{"formula": "BaSrTiSnO6", "sg": "F-43m, cubic", "xc": "rigid-ion Morse (force field)", "elastic Debye temperature θD [K]": 537.4}
{"formula": "PtNiGa", "sg": "C2/m, monoclinic", "xc": "DFT (PBEsol)", "elastic Debye temperature θD [K]": 319.5}
{"formula": "Ca3Ir2Ge4", "sg": "C2/m", "xc": "DFT (PBEsol)", "elastic Debye temperature θD [K]": 298.5}
{"formula": "BaZrP2", "sg": "C2/m, monoclinic", "xc": "DFT (PBEsol)", "elastic Debye temperature θD [K]": 340.7}
{"formula": "CaIrInGa2Al", "sg": "Pmma, orthorhombic", "xc": "DFT (PBEsol)", "elastic Debye temperature θD [K]": 302.1}
{"formula": "AcLaTl2TeSe3", "sg": "Pm, monoclinic", "xc": "hybrid DFT (HSE06)", "elastic Debye temperature θD [K]": 163.2}
{"formula": "InAlTe3", "sg": "Cc, monoclinic", "xc": "DFT (PBEsol)", "elastic Debye temperature θD [K]": 168.7}
{"formula": "ZrSi2", "sg": "P21/m, monoclinic", "xc": "DFT (r2SCAN)", "elastic Debye temperature θD [K]": 579.5, "experimental value": "ZrSi2 (Cmcm): Debye temperature 678 K"}
{"formula": "Cu3ScIn2O6", "sg": "C2/m, monoclinic", "xc": "optPBE-vdW", "elastic Debye temperature θD [K]": 358.1}
{"formula": "HfZn3Al3", "sg": "R-3m, rhombohedral", "xc": "hybrid DFT (HSE06)", "elastic Debye temperature θD [K]": 381.0}
{"formula": "SrCaCdP2", "sg": "Cmc21, orthorhombic", "xc": "PET-OMat-S (machine-learned potential)", "elastic Debye temperature θD [K]": 310.2}
{"formula": "NbMoSi", "sg": "Pnma, orthorhombic", "xc": "DFT (PBEsol)", "elastic Debye temperature θD [K]": 482.5}
{"formula": "SrAs2Se4", "sg": "P1, triclinic", "xc": "DFT (r2SCAN)", "elastic Debye temperature θD [K]": 147.9}
{"formula": "Cu2O3", "sg": "Fdd2, orthorhombic", "xc": "DFT (PBEsol)", "elastic Debye temperature θD [K]": 444.1}
{"formula": "HfZrCSi", "sg": "P4/mmm, tetragonal", "xc": "DFT (PBEsol)", "elastic Debye temperature θD [K]": 448.6}
{"formula": "ordered Zn0.5Cd0.5SiAs2", "sg": "I-4, tetragonal", "xc": "SevenNet-l3i5 (machine-learned potential)", "elastic Debye temperature θD [K]": 252.3}
{"formula": "InAl2C", "sg": "C2/m", "xc": "DFT (r2SCAN)", "elastic Debye temperature θD [K]": 464.3}
{"formula": "LuAlC", "sg": "P21/m, monoclinic", "xc": "DFT (PBEsol)", "elastic Debye temperature θD [K]": 455.4}
{"formula": "V6CrOs5", "sg": "Immm, orthorhombic", "xc": "DFT (r2SCAN)", "elastic Debye temperature θD [K]": 453.4}
{"formula": "ordered Li2Mg0.5Cd0.5CoN2", "sg": "Pm, monoclinic", "xc": "DFT (r2SCAN)", "remark": "not the ground state", "elastic Debye temperature θD [K]": 576.5}
{"formula": "TiNiAl2", "sg": "P3m1, trigonal", "xc": "DFT (PBEsol)", "elastic Debye temperature θD [K]": 463.4}
{"formula": "Ba4SbBr5", "sg": "C2/m, monoclinic", "xc": "DFT (PBEsol)", "elastic Debye temperature θD [K]": 129.5}
{"formula": "Ag4Au2Cu", "sg": "Immm, orthorhombic", "xc": "EAM (force field)", "elastic Debye temperature θD [K]": 220.3}
{"formula": "CrRh2Pt3", "sg": "Cm, monoclinic", "xc": "PET-OMat-S (machine-learned potential)", "elastic Debye temperature θD [K]": 314.4}
{"formula": "BaCuGe3", "sg": "Fmm2, orthorhombic", "xc": "DFT (PBEsol)", "elastic Debye temperature θD [K]": 305.2}
{"formula": "Cs4CuAgAs2", "sg": "C2/m, monoclinic", "xc": "hybrid DFT (HSE06)", "elastic Debye temperature θD [K]": 105.0}
{"formula": "BaAg2SnTeS2Se", "sg": "P1", "xc": "MACE-MPA-0 (machine-learned potential)", "elastic Debye temperature θD [K]": 152.9}
{"formula": "W5Ag3", "sg": "Immm, orthorhombic", "xc": "DFT (PBEsol)", "elastic Debye temperature θD [K]": 278.3}
{"formula": "ordered InP0.6Sb0.4", "sg": "C2, monoclinic", "xc": "DFT (PBEsol)", "elastic Debye temperature θD [K]": 243.2}
{"formula": "TaFeIr6", "sg": "Pmma, orthorhombic", "xc": "PET-OMat-S (machine-learned potential)", "remark": "not the ground state", "elastic Debye temperature θD [K]": 392.0}
{"formula": "MnGa3", "sg": "Fmmm, orthorhombic", "xc": "DFT (r2SCAN)", "elastic Debye temperature θD [K]": 259.1}
{"formula": "BaSr5N3H3", "sg": "P31m, trigonal", "xc": "DFT (r2SCAN)", "elastic Debye temperature θD [K]": 280.1}